Simulation summary

When Ti2AgAl3 (Cmmm) is calculated with DFT (LDA), the formation energy is -0.4 eV/atom.
When MgYZn2In (I-4m2) is calculated with DFT (LDA), the volume is 20 Å³/atom.
When Ge2Te3 (R-3m) is calculated with DFT (LDA), the volume is 26 Å³/atom.
We ran WC on MgHg3S2Se2 (R3m) and found that its volume is 27 Å³/atom.